DFT results

Compound; Symmetry; Method; Shortest Si–neighbor distance in the first coordination shell [angstrom]; Longest Si bond length in the first coordination shell [angstrom]
Pt8GeSi7; Pm; PBE; 2.429; 2.942
Co6HfZr2Si6; C2/m, No. 12; PBE; 2.235; 2.354
TiSiO4 (titanium orthosilicate); P2, No. 3; r2SCAN; 1.616; 1.635
Ge2Si3; C2/m, No. 12; PBE; 2.369; 2.428
HfTi3Si4; Pm; PBE; 2.412; 2.858
Mg2SiGeO6; Cm, No. 8; PBEsol; 1.634; 1.634
WMo3Si8; C2/m, No. 12; r2SCAN; 2.574; 2.632
ZrTiSi4; C2/m, No. 12; r2SCAN; 2.333; 2.897
GeSi2O6; C2, No. 5; PBE; 1.638; 1.647
Pt7NiGeSi7; Pm, No. 6; PBE; 2.367; 2.940
TaSiC2; Pm, No. 6; LDA; 1.849; 1.970
ZrTi3Si2Ge2; Pm, No. 6; r2SCAN; 2.403; 2.827